RhIr4Al5 (P4/mmm)
functional: PBEsol
frequency of the lowest Γ-point optical mode (negative values denote imaginary frequencies): 64.37 cm^-1
basal-plane ρ<sub>e</sub>-ph at 300 K: 4.256 μΩ-cm
c-axis resistivity due to electron-phonon scattering at 300 K: 4.375 μΩ-cm
λ<sub>ep</sub>: 0.108
electronic mean free path at T = 300 K: 88.93 nm

ordered In<sub>0.2</sub>Al<sub>0.8</sub>P<sub>0.8</sub>Sb<sub>0.2</sub> (#160)
functional: PET-MAD-S 1.6+D3(BJ) (machine-learned potential)
frequency of the lowest Γ-point optical mode (negative values denote imaginary frequencies): 45.05 cm^-1
mean κ<sub>lat</sub> (T = 300 K): 29.76 W m-1 K-1
basal-plane (⊥ c) lattice thermal conductivity at T = 300 K: 36.90 W m-1 K-1
κ<sub>L</sub> along the c axis at 300 K: 15.49 W m-1 K-1
κ<sub>l</sub>,avg (300 K, no isotope scattering): 29.98 W m-1 K-1

CuS (#186), -1.2% biaxial strain in the (0001) plane
functional: r2SCAN
frequency of the lowest Γ-point optical mode (negative values denote imaginary frequencies): 26.84 cm^-1

CsNaMg2As2 (P4mm)
functional: PBEsol
frequency of the lowest Γ-point optical mode (negative values denote imaginary frequencies): 61.16 cm^-1

KScSe<sub>2</sub> (#160)
functional: r2SCAN
frequency of the lowest Γ-point optical mode (negative values denote imaginary frequencies): 62.28 cm^-1
average ε<sub>∞</sub>: 5.348
long-wavelength index of refraction (isotropic average): 2.313
extraordinary minus ordinary refractive index: -0.453

In2Al3As3Sb2 (Imm2)
functional: PBEsol
frequency of the lowest Γ-point optical mode (negative values denote imaginary frequencies): 34.52 cm^-1
mean κ<sub>lat</sub> (T = 300 K): 9.115 W m-1 K-1
κ<sub>l</sub>,avg (300 K, no isotope scattering): 9.162 W m-1 K-1

GaZn<sub>2</sub>Rh (#123)
functional: PBEsol
frequency of the lowest Γ-point optical mode (negative values denote imaginary frequencies): 122.4 cm^-1
basal-plane ρ<sub>e</sub>-ph at 300 K: 23.09 μΩ-cm
c-axis resistivity due to electron-phonon scattering at 300 K: 21.07 μΩ-cm
λ<sub>ep</sub>: 0.854
electronic mean free path at T = 300 K: 3.908 nm

Ti4IrAu (P4/mmm)
functional: PBEsol
frequency of the lowest Γ-point optical mode (negative values denote imaginary frequencies): 69.52 cm^-1
basal-plane ρ<sub>e</sub>-ph at 300 K: 36.10 μΩ-cm
c-axis resistivity due to electron-phonon scattering at 300 K: 66.44 μΩ-cm
λ<sub>ep</sub>: 0.496
electronic mean free path at T = 300 K: 4.935 nm